DFT results

According to DFT-PBEsol, a thin (001)-oriented layer of In (~12 Å thick, outermost In replaced by Sc) (remark: doubtful) has a density of states within about 0.2 eV of the Fermi level of 1.143 states/eV per atom.

At the RPBE level, the (110) surface of SrZn2Ag [P4/mmm] (12.1 Å film) shows a density of states within about 0.2 eV of the Fermi level of 0.500 states/eV per atom.